Calculated properties

Formula	Symmetry	Method	Elastic constant C44 [GPa]	Poisson's ratio (Hill average)	Vickers hardness (empirical estimate) [GPa]	Longitudinal speed of sound in a polycrystal [km/s]	Transverse speed of sound in a polycrystal [km/s]	Elastic Debye temperature [K]
InGa2Sb3	P3m1, trigonal	PET-OMat-S+D3(BJ) (machine-learned potential)	20.48	0.284	3.492	3.712	2.040	215.8